Calculated properties

Formula & System & Functional & Remark & Result \\
\hline
Cu2O(100) with 5.6 bridging OH per nm² (a model of copper's native oxide), carrying the product of O-H* + Ru(PhEt)(Et-chd) → O-Ru(PhEt)(Et-chd·H)* & H2 adsorbed, 1.43 nm² supercell & r²SCAN+rVV10 & - & change in the surface-normal dipole moment per cell on adsorption, positive if its positive end is on the vacuum side 0.00 e Å; shift in the adsorption energy due to zero-point vibrations 0.04 eV; entropy change upon adsorption within the harmonic approximation, T = 250 °C, p = 1 bar -65 J/(mol K) \\
methylated amorphous SiO$_{2}$ with 2.8 Si-CH$_{3}$/nm² and 1.4 OH/nm² (model of SiOCH) & MoOF4 adsorbed, 1.45 nm² supercell & r²SCAN+rVV10 & one patch of a glass that a learned potential made; the slab may have a lower form & change in the surface-normal dipole moment per cell on adsorption, positive if its positive end is on the vacuum side -0.21 e Å; shift in the adsorption energy due to zero-point vibrations 0.03 eV; entropy change upon adsorption within the harmonic approximation, T = 250 °C, p = 1 bar -174 J/(mol K) \\
clean (111) facet of Cu & 2,2,6,6-tetramethyl-3,5-heptanedione (enol) adsorbed, 1.48 nm² supercell & r²SCAN+rVV10 & - & change in the surface-normal dipole moment per cell on adsorption, positive if its positive end is on the vacuum side 0.88 e Å; work function change ΔΦ on adsorption -1.08 eV; shift in the adsorption energy due to zero-point vibrations -0.05 eV; entropy change upon adsorption within the harmonic approximation, T = 250 °C, p = 1 bar -175 J/(mol K) \\
OH-terminated a-MoO$_{3}$ (4.1 OH/nm²) as a model for molybdenum native oxide & (cyclopentadienyl)tris(dimethylamido)hafnium adsorbed, 1.46 nm² supercell & r²SCAN+rVV10 & an electron probably moves on adsorption; one patch of a glass that a learned potential made & change in the surface-normal dipole moment per cell on adsorption, positive if its positive end is on the vacuum side 2.11 e Å; shift in the adsorption energy due to zero-point vibrations 0.10 eV; entropy change upon adsorption within the harmonic approximation, T = 250 °C, p = 1 bar -247 J/(mol K) \\
bare Mo(110) & triethylaluminium adsorbed, 1.12 nm² cell & r²SCAN+rVV10 & - & change in the surface-normal dipole moment per cell on adsorption, positive if its positive end is on the vacuum side 0.51 e Å; work function change ΔΦ on adsorption -0.86 eV; shift in the adsorption energy due to zero-point vibrations -0.06 eV; entropy change upon adsorption within the harmonic approximation, T = 250 °C, p = 1 bar -225 J/(mol K) \\
amorphous Al$_{2}$O$_{3}$ surface bearing 7.2 OH groups per nm² & H2 adsorbed on a full inhibitor layer of benzotriazole (bound by benzotriazole + OH* → C6H4N3* + H2O; 3.6 per nm²), 1.11 nm² supercell & r²SCAN+rVV10 & includes a surface proton's move; one patch of a glass that a learned potential made; the slab has a lower form & change in the surface-normal dipole moment per cell on adsorption, positive if its positive end is on the vacuum side 0.22 e Å; shift in the adsorption energy due to zero-point vibrations 0.13 eV; entropy change upon adsorption within the harmonic approximation, T = 250 °C, p = 1 bar -86 J/(mol K) \\
H/Si(100)-(2×1) at one H per dimer atom & GeH4 adsorbed, 1.18 nm² supercell & r²SCAN+rVV10 & - & change in the surface-normal dipole moment per cell on adsorption, positive if its positive end is on the vacuum side 0.01 e Å; shift in the adsorption energy due to zero-point vibrations 0.03 eV; entropy change upon adsorption within the harmonic approximation, T = 250 °C, p = 1 bar -113 J/(mol K) \\
amorphous Si$_{3}$N$_{4}$ surface with 4.3 NH$_{2}$ nm⁻² and 4.3 NH nm⁻² & N,N-dimethylaniline adsorbed, 1.16 nm² supercell & r²SCAN+rVV10 & one patch of a glass that a learned potential made; the reference surface relaxed to a lower form; the slab has a lower form & change in the surface-normal dipole moment per cell on adsorption, positive if its positive end is on the vacuum side -0.06 e Å; shift in the adsorption energy due to zero-point vibrations 0.03 eV; entropy change upon adsorption within the harmonic approximation, T = 250 °C, p = 1 bar -179 J/(mol K) \\
TiN(111):NH (one NH in each N site of the next layer to grow) & MoCl5 adsorbed, 0.93 nm² supercell & r²SCAN+rVV10 & crowded by its periodic images; the adsorbed molecule is an ion & change in the surface-normal dipole moment per cell on adsorption, positive if its positive end is on the vacuum side -1.56 e Å; work function change ΔΦ on adsorption 3.03 eV; shift in the adsorption energy due to zero-point vibrations 0.00 eV; entropy change upon adsorption within the harmonic approximation, T = 250 °C, p = 1 bar -171 J/(mol K) \\
OH-terminated a-TiO$_{2}$ (4.1 groups/nm²) following O–H* + Ru(C5H4C2H5)2(g) → O–Ru(C5H4C2H5)* + C5H5C2H5(g) & H2 adsorbed, 1.46 nm² supercell & r²SCAN+rVV10 & includes a rearrangement of the surface; one patch of a glass that a learned potential made; the adsorbed molecule has a nearly broken bond & change in the surface-normal dipole moment per cell on adsorption, positive if its positive end is on the vacuum side 0.06 e Å; shift in the adsorption energy due to zero-point vibrations 0.16 eV; entropy change upon adsorption within the harmonic approximation, T = 250 °C, p = 1 bar -126 J/(mol K) \\
clean NiSi(010) (Pnma setting, b the shortest axis) & MoOCl4 adsorbed, 1.13 nm² supercell & r²SCAN+rVV10 & the slab has a lower form & change in the surface-normal dipole moment per cell on adsorption, positive if its positive end is on the vacuum side -0.30 e Å; work function change ΔΦ on adsorption 0.48 eV; shift in the adsorption energy due to zero-point vibrations 0.03 eV; entropy change upon adsorption within the harmonic approximation, T = 250 °C, p = 1 bar -189 J/(mol K) \\
bare Co(0001) & tricarbonyl(trimethylenemethane)ruthenium adsorbed, 0.84 nm² cell & r²SCAN+rVV10 & the adsorbed molecule has a nearly broken bond & change in the surface-normal dipole moment per cell on adsorption, positive if its positive end is on the vacuum side 0.17 e Å; work function change ΔΦ on adsorption -0.37 eV; shift in the adsorption energy due to zero-point vibrations -0.13 eV; entropy change upon adsorption within the harmonic approximation, T = 250 °C, p = 1 bar -204 J/(mol K) \\
clean (110) facet of W & H2 adsorbed on a full inhibitor layer of methanesulfonic acid (bound by MeSO3H → CH3SO3* + ½ H2; 6.1 per nm²), 1.48 nm² supercell & r²SCAN+rVV10 & - & change in the surface-normal dipole moment per cell on adsorption, positive if its positive end is on the vacuum side -0.03 e Å; work function change ΔΦ on adsorption 0.03 eV; shift in the adsorption energy due to zero-point vibrations 0.06 eV; entropy change upon adsorption within the harmonic approximation, T = 250 °C, p = 1 bar -71 J/(mol K) \\
m-ZrO$_{2}$($\bar{1}$11) hydroxylated with 4.5 bridging OH nm⁻² & acetic acid adsorbed, 1.33 nm² supercell & r²SCAN+rVV10 & includes a rearrangement of the surface & change in the surface-normal dipole moment per cell on adsorption, positive if its positive end is on the vacuum side 0.10 e Å; shift in the adsorption energy due to zero-point vibrations -0.03 eV; entropy change upon adsorption within the harmonic approximation, T = 250 °C, p = 1 bar -169 J/(mol K) \\
amorphous HfO$_{2}$ surface bearing 6.7 OH groups per nm² & (tert-butyl)phosphine adsorbed, 1.19 nm² supercell & r²SCAN+rVV10 & one patch of a glass that a learned potential made & change in the surface-normal dipole moment per cell on adsorption, positive if its positive end is on the vacuum side 0.24 e Å; shift in the adsorption energy due to zero-point vibrations 0.04 eV; entropy change upon adsorption within the harmonic approximation, T = 250 °C, p = 1 bar -168 J/(mol K) \\
AlN(0001), with NH2 on three in four of the top Al atoms and NH3 on the rest, carrying the product of Mo(CO)6 → Mo(CO)5* + CO & H2 adsorbed, 1.00 nm² supercell & r²SCAN+rVV10 & the polar slab has an unscreened field & change in the surface-normal dipole moment per cell on adsorption, positive if its positive end is on the vacuum side 0.01 e Å; shift in the adsorption energy due to zero-point vibrations 0.03 eV; entropy change upon adsorption within the harmonic approximation, T = 250 °C, p = 1 bar -55 J/(mol K) \\
disordered RuO2 layer on Ru(0001), with 3.8 OH per nm² (a model of ruthenium's native oxide) & tricarbonyl(trimethylenemethane)ruthenium adsorbed, 1.57 nm² cell & r²SCAN+rVV10 & includes a change of the surface's moments; one patch of a glass that a learned potential made; the adsorbed molecule has a nearly broken bond & change in the surface-normal dipole moment per cell on adsorption, positive if its positive end is on the vacuum side 0.10 e Å; work function change ΔΦ on adsorption -0.12 eV; shift in the adsorption energy due to zero-point vibrations 0.04 eV; entropy change upon adsorption within the harmonic approximation, T = 250 °C, p = 1 bar -223 J/(mol K) \\
1 ML H(fcc)/Ru(0001) & (cyclopentadienyl)tris(dimethylamido)hafnium adsorbed, 1.01 nm² supercell & r²SCAN+rVV10 & a lower, reacted state exists & change in the surface-normal dipole moment per cell on adsorption, positive if its positive end is on the vacuum side 0.42 e Å; work function change ΔΦ on adsorption -0.75 eV; shift in the adsorption energy due to zero-point vibrations 0.01 eV; entropy change upon adsorption within the harmonic approximation, T = 250 °C, p = 1 bar -216 J/(mol K) \\
H/Ge(100)-(2×1) at one H per dimer atom & butanethiol adsorbed, 1.28 nm² supercell & r²SCAN+rVV10 & - & change in the surface-normal dipole moment per cell on adsorption, positive if its positive end is on the vacuum side 0.20 e Å; shift in the adsorption energy due to zero-point vibrations 0.02 eV; entropy change upon adsorption within the harmonic approximation, T = 250 °C, p = 1 bar -161 J/(mol K) \\
clean (111) facet of Pt & bis(dimethylamino)dimethylsilane adsorbed, 1.07 nm² supercell & r²SCAN+rVV10 & its electronic state is in doubt & change in the surface-normal dipole moment per cell on adsorption, positive if its positive end is on the vacuum side 1.34 e Å; work function change ΔΦ on adsorption -2.28 eV; shift in the adsorption energy due to zero-point vibrations 0.07 eV; entropy change upon adsorption within the harmonic approximation, T = 250 °C, p = 1 bar -244 J/(mol K) \\
bare Si$_{0.5}$Ge$_{0.5}$(100) slab whose surface dimers are buckled with p(2×2) periodicity & SiH2Cl2 adsorbed, 1.22 nm² supercell & r²SCAN+rVV10 & a lower, reacted state exists; one random arrangement of the alloy & change in the surface-normal dipole moment per cell on adsorption, positive if its positive end is on the vacuum side 0.13 e Å; shift in the adsorption energy due to zero-point vibrations 0.01 eV; entropy change upon adsorption within the harmonic approximation, T = 250 °C, p = 1 bar -145 J/(mol K) \\
amorphous WO$_{3}$ surface bearing 4.1 OH groups per square nanometer, a model of the native oxide on W metal & H2 adsorbed, 1.46 nm² supercell & r²SCAN+rVV10 & one patch of a glass that a learned potential made & change in the surface-normal dipole moment per cell on adsorption, positive if its positive end is on the vacuum side 0.02 e Å; shift in the adsorption energy due to zero-point vibrations 0.07 eV; entropy change upon adsorption within the harmonic approximation, T = 250 °C, p = 1 bar -82 J/(mol K) \\
clean (111) facet of Rh & MoCl5 adsorbed, 0.99 nm² supercell & r²SCAN+rVV10 & r2SCAN+rVV10's magnetism here may be an artefact & change in the surface-normal dipole moment per cell on adsorption, positive if its positive end is on the vacuum side -0.31 e Å; work function change ΔΦ on adsorption 0.54 eV; shift in the adsorption energy due to zero-point vibrations 0.02 eV; entropy change upon adsorption within the harmonic approximation, T = 250 °C, p = 1 bar -198 J/(mol K) \\
amorphous Ta$_{2}$O$_{5}$ substrate (OH density 4.7/nm²) after the Ru(tmm)(CO)$_{3}$ precursor chemisorbs on O-H* without ligand loss to give O-Ru(CO)$_{3}$(tmm·H)* & H2 adsorbed, 1.27 nm² supercell & r²SCAN+rVV10 & one patch of a glass that a learned potential made; the slab has a lower form & change in the surface-normal dipole moment per cell on adsorption, positive if its positive end is on the vacuum side 0.11 e Å; shift in the adsorption energy due to zero-point vibrations 0.05 eV; entropy change upon adsorption within the harmonic approximation, T = 250 °C, p = 1 bar -68 J/(mol K) \\